[r2SCAN] ZnO (zinc oxide), +1.5% shear, axes [0001] and [11-20]: total energy per atom referenced to zero strain = 0.327 meV per atom, shearing stress = 0.586 GPa
[r2SCAN] CdSnSiO5 (C2/c), uniaxial [001] strain of -2.4%, laterally clamped: total energy per atom referenced to zero strain = 4.913 meV per atom, uniaxial stress (tension positive) = -5.489 GPa
[rev-vdW-DF2] HfS3 (hafnium trisulfide) (P21/m), under uniaxial strain of -4.5% in the [010] direction: total energy per atom referenced to zero strain = 21.40 meV per atom, uniaxial stress (tension positive) = -7.623 GPa
[PET-OMat-S (machine-learned potential)] c-zirconium(IV) nitride, (001) plane strained biaxially by +1%: total energy per atom referenced to zero strain = 2.447 meV per atom, mean in-plane stress (negative in compression) = 3.405 GPa
[PBEsol] Mg2Pb3S3Se2 (R-3m), (10-10) plane strained biaxially by -2%: total energy per atom referenced to zero strain = 6.146 meV per atom, mean in-plane stress (negative in compression) = -2.129 GPa
[r2SCAN] AuAlS2 (R-3m), (0001) plane strained biaxially by +2%: total energy per atom referenced to zero strain = 6.547 meV per atom, mean in-plane stress (negative in compression) = 2.686 GPa
[PBEsol+U] ZnAl2Se4 (zinc aluminum selenide) (I-42m), (110) plane strained biaxially by +1%: total energy per atom referenced to zero strain = 1.379 meV per atom, mean in-plane stress (negative in compression) = 1.004 GPa
[r2SCAN] Hf3SnO8 (I-42m), (001) plane strained biaxially by +1.2%: total energy per atom referenced to zero strain = 5.442 meV per atom, mean in-plane stress (negative in compression) = 6.370 GPa
[PBEsol] chalcopyrite cadmium tin arsenide, under uniaxial strain of +3% in the [110] direction: total energy per atom referenced to zero strain = 4.937 meV per atom, uniaxial stress (tension positive) = 1.866 GPa
[rVV10] ZrSHCl (R3m), under uniaxial strain of +2.4% in the [1-100] direction: total energy per atom referenced to zero strain = 4.363 meV per atom, uniaxial stress (tension positive) = 3.304 GPa
[CHGNet 0.3.0 (machine-learned potential)] ordered MgSe0.5Te0.5 (P3m1), -1.5% (0001) biaxial strain, out-of-plane dimension fixed: total energy per atom referenced to zero strain = 2.967 meV per atom, mean in-plane stress (negative in compression) = -1.004 GPa
[PBEsol] HfO2 (Pca21), +1% biaxial strain in the (100) plane: total energy per atom referenced to zero strain = 2.991 meV per atom, mean in-plane stress (negative in compression) = 4.344 GPa
[PET-MAD-S 1.6 (machine-learned potential)] CdZn3S4 (Amm2), +1.6% biaxial strain in the (001) plane, other dimensions held: total energy per atom referenced to zero strain = 4.860 meV per atom, mean in-plane stress (negative in compression) = 2.248 GPa
[r²SCAN+D3(BJ)] LaBrI2 (Cmcm), (010) plane strained biaxially by -3%: total energy per atom referenced to zero strain = 15.31 meV per atom, mean in-plane stress (negative in compression) = -2.296 GPa
[HSEsol] zinc-blende mercury telluride, under uniaxial strain of +2% in the [111] direction: total energy per atom referenced to zero strain = 2.412 meV per atom, uniaxial stress (tension positive) = 1.216 GPa
[PET-MAD-S 1.6 (machine-learned potential)] BaNiPF (P4/nmm), (001) plane strained biaxially by +1.6%: total energy per atom referenced to zero strain = 3.063 meV per atom, mean in-plane stress (negative in compression) = 1.613 GPa
[r2SCAN] ordered KLiSe0.5Te0.5 (P4mm), uniaxial [110] strain of +2.4%, laterally clamped: total energy per atom referenced to zero strain = 2.242 meV per atom, uniaxial stress (tension positive) = 1.062 GPa
[r2SCAN] BeZnS2 (P-4m2), (001) plane strained biaxially by -3%: total energy per atom referenced to zero strain = 13.52 meV per atom, mean in-plane stress (negative in compression) = -4.276 GPa
[LDA] antifluorite magnesium silicide, +3% shear, axes [001] and [110]: total energy per atom referenced to zero strain = 2.870 meV per atom, shearing stress = 1.443 GPa
[PBEsol] Li2PbGeS3Se (Cm), (010) plane strained biaxially by -1%: total energy per atom referenced to zero strain = 1.018 meV per atom, mean in-plane stress (negative in compression) = -0.787 GPa
[LDA] ordered Hg0.2Zn0.8Te (I-4m2), +1.2% shear, axes [100] and [001]: total energy per atom referenced to zero strain = 0.391 meV per atom, shearing stress = 0.371 GPa
[CHGNet 0.3.0 (machine-learned potential)] Mn2CoIn (F-43m), (111) plane strained biaxially by -1% (remark: not the ground state): total energy per atom referenced to zero strain = 1.551 meV per atom, mean in-plane stress (negative in compression) = -1.763 GPa
[PBEsol] beta-molybdenum disilicide, (10-10) plane strained biaxially by +1.2%: total energy per atom referenced to zero strain = 5.986 meV per atom, mean in-plane stress (negative in compression) = 5.929 GPa
[r2SCAN] MgCu2HfTe4 (I-42m), (001) plane strained biaxially by -1%: total energy per atom referenced to zero strain = 0.974 meV per atom, mean in-plane stress (negative in compression) = -0.526 GPa